the gas-phase dissociative ionization e⁻ + Ru(NH2)2 → Ru(NH2)⁺ + NH2 + 2 e⁻
functional: PBE0-D3(BJ)//ωB97X-D3(BJ)
remark: not checked against measurements; a ground state's spin is unsure
0 K thermochemical threshold energy: 10.36 eV

formation of the CCl2Br⁺/H⁻ ion pair in electron collisions with free CHCl2Br molecules
functional: ωB97M-V//ωB97X-D3(BJ)
remark: not checked against measurements
0 K thermochemical threshold energy: 11.10 eV